{"formula": "2H-molybdenum disulphide", "case": "interstitial hydrogen atom, 2H polytype, at the measured lattice, charge +1, atom: Mo with 6 S at 2.37 to 2.42 Å, 3.4 Å from the defect", "xc": "r2SCAN ΔSCF", "remark": "such values missed their lab check, which had only other elements", "core-level Mo 3d binding-energy shift (relative to the perfect crystal) [eV]": 0.44, "initial-state part of the Mo 3d shift (relative to the perfect crystal) [eV]": 0.45, "final-state (screening) part of the Mo 3d shift (relative to the perfect crystal) [eV]": -0.01}